Compound	Symmetry	System	Functional	Remark	Result
Hf3O	R-3c	-	Meep, on r2SCAN	-	wire-grid polarizer extinction ratio at 248 nm 23.8 dB; wire-grid transmittance T at λ = 248 nm 44 %
CsInBi2Sb2	Pnma	-	r2SCAN	-	ρ 6.23 g/cc; ΔE vs. competing phases -3 meV atom⁻¹; cohesive energy 2.44 eV/atom
Tl2CdSiTe4	I-42m	temperature: 300	Boltzmann equation in r2SCAN	-	mean ratio of phonon line width to phonon frequency at 300 K (DFT-BTE, r2SCAN) 14.40 %
Pr2MgNiO6	P31c	-	r2SCAN	-	cell volume per atom 11.7 A^3/atom
Ba3LaBi3	R3c	temperature: 300	derived from AMSET without the carriers' screening of phonons (r2SCAN's bands fitted to HSE06's, with spin-orbit coupling), and from the phonons' Boltzmann equation (r2SCAN)	-	dimensionless figure of merit at 900 K, optimized over hole concentration, with the phonon thermal conductivity scaled from 300 K 0.91
GaSbO4	P-421m	-	r2SCAN	-	formation energy from the elements -1.80 eV/atom
W3MoS8	P-6m2	-	HSE06, on the structure from r2SCAN+rVV10	-	HSE06 electronic dielectric constant 10.52
LaN2	C2/c	-	r2SCAN	-	theoretical band-gap energy 0.00 eV
Zn2HfTiN4	Pc	-	DD-RSH-CAM with spin-orbit coupling	-	theoretical E_g^dir − E_g (DD-RSH-CAM) 0.10 eV
Co3GeSi5	P3m1	-	r2SCAN	-	magnetic moment 0.00 μ_B/atom
NdGeTaO6	P312	-	r2SCANh	-	total (electronic + ionic) dielectric constant 20.4
HfGeCl6	R3	-	r2SCAN with the gap of HSE06, with independent particles	-	film extinction coefficient at 193 nm 0.86; Re(ñ) of the film at 193 nm 1.99
InGaAl2Sb4 (110) surface	I-4	-	r2SCAN+rVV10	-	surface energy γ 0.68 J/m^2
AuPO4	C2/c	-	r2SCAN	-	cell volume per atom 14.2 A^3/atom
sinoite (Si2ON2)	-	(221) surface plane	r2SCAN+rVV10	may be polar	surface energy γ 2.77 J/m^2
CuBe2BS4 (210) surface	P-42m	-	r2SCAN	-	surface energy γ 0.76 J/m^2